First-principles data

Crystal, Space group, System, Method, Remark, Result
AlAuSe2, No. 72, self-trapped hole, r²SCAN+rVV10, no self-trapped carrier was found, polaron self-trapping energy 0.00 eV
CrSnSe3, P21/m, "(001) surface, ending in Se over Se and Sn", r²SCAN+rVV10, -, local magnetic moment of the topmost Cr atoms 2.98 μB
monoclinic HfO2, P21/c, Si on Hf's site next to interstitial N, r²SCAN, the host may rearrange around Si_Hf–N_i(-3), metastable trap level E_t − E_v (2−/3−) 1.64 eV
bridgmanite (MgSiO3), -, "V(Mg), Δμ at the growth limit of lowest defect ΔH_f", r²SCAN with HSE06 band edges, further charges may be stable, formation energy ΔE_f with the Fermi level at the center of the bandgap -1.16 eV
wurtzite-stannite SnCdCu2S4, -, Sn(Cu), HSE06, further charges may be stable, trap level E_t − E_v (+/0) 1.12 eV; trap depth E_c − E_t (+/0) 0.01 eV
tetragonal zircon VBiO4, No. 141, Mo(V), HSE06, further charges may be stable, trap level E_t − E_v (+/0) 2.92 eV; trap depth E_c − E_t (+/0) 0.82 eV
Si2ON2, Cmc21, "H on N's site, in the growth that favours it most", r²SCAN with HSE06 band edges, further charges may be stable, ΔE_f(q = +2) with the Fermi energy at the VBM -0.41 eV; ΔE_f(q = +1) with the Fermi energy at the VBM 2.02 eV; ΔE_f(q = 0) with the Fermi energy at the VBM 3.57 eV; ΔE_f(q = -1) with the Fermi energy at the VBM 8.65 eV; ΔE_f(q = -2) with the Fermi energy at the VBM 13.58 eV; ΔE_f(q = -3) with the Fermi energy at the VBM 20.67 eV
Y2IrPtIn4, Amm2, "(100) surface, ending in In over YIr and, on the other side, ending in In over YPt", r²SCAN, -, average surface energy 1.25 J/m2; directionally averaged mean tensile surface stress f 2.2 N/m
GaNa3S3 (100) surface, No. 14, "outermost layer S, subsurface Na", r²SCAN, -, energy of occupied surface states above the valence band maximum 0.22 eV; scalar surface stress ½ Tr f (positive if tensile) 0.1 N/m
chalcopyrite SnMgP2, -, "Sb(Sn), Δμ at the growth limit of lowest defect ΔH_f", r²SCAN with HSE06 band edges, -, ΔE_f(q = +1) with the Fermi energy at the VBM -0.04 eV; ΔE_f(q = 0) with the Fermi energy at the VBM 1.47 eV; ΔE_f(q = -1) with the Fermi energy at the VBM 3.41 eV
Ta2Mg2O7 (001) surface, No. 2, "outermost layer O, subsurface O and Ta, from the bulk band edges", HSE06, -, E_vac − E_VBM 8.9 eV
La21Fe8C12Bi7 (100) surface, No. 225, "outermost layer a half-occupied layer of C, subsurface 4 La", r²SCAN, -, work function φ 2.8 eV
BaGe2P2, No. 105, "N(P), Δμ at the growth limit of lowest defect ΔH_f", r²SCAN with HSE06 band edges, -, formation energy ΔE_f with the Fermi level at the center of the bandgap 1.52 eV
AlAgTe2, No. 122, "Mn(Al), Δμ at the growth limit of lowest defect ΔH_f", r²SCAN+rVV10 with HSE06 band edges, further charges may be stable, ΔE_f(q = -2) with the Fermi energy at the VBM 3.94 eV
alpha-quartz SiO2, P3221, C on Si's site next to a vacancy of O, PBE0, some electrons of C_Si–v_O(-3) may be the host's own; C_Si–v_O(-3) may not be converged; some electrons of C_Si(-2) may be the host's own; the host may rearrange around C_Si(-2), association energy for (C(Si)–V(O))³⁻ from C(Si)²⁻ + V(O)⁻ (energy cost of separating the pair) 1.64 eV
In3RhBa (001) surface, No. 65, "outermost layer Ba2Rh2In, subsurface 5 In", r²SCAN, -, work function φ 2.6 eV